r2SCAN run on tetragonal MnFeScO4 [#115] finished: ρ_calc = 4.58 g/cm^3, energy relative to the most stable decomposition products = 30 meV per atom, crystal binding energy relative to isolated atoms = 5.85 eV/atom
r2SCAN run on hexagonal CuAuO2 [#194] finished: E_form = -0.49 eV/atom
r2SCAN run on Pd2BeSi [P21], no spin finished: ρ_calc = 8.21 g/cm^3, crystal binding energy relative to isolated atoms = 4.71 eV/atom, DOS(EF) = 0.21 per eV per atom
HSE06 run on tetragonal Y2Ti2O5S2 [#139] finished: calculated E_gap = 1.96 eV [experiment: band gap = 1.9 eV]
r2SCAN run on ReCoBe [Imma] finished: volume = 10.6 Å^3/atom
PBE run on SrFeH8 [P21/m], no spin finished: ρ_calc = 3.04 g/cm^3, crystal binding energy relative to isolated atoms = 2.68 eV/atom
r2SCAN+rVV10 run on orthorhombic MgTlBi [#62] finished: magnetic moment = 0.00 Bohr magnetons per atom
r2SCAN+rVV10 run on tetragonal Cs4CaCdSe4 [#82] finished: volume = 37.5 Å^3/atom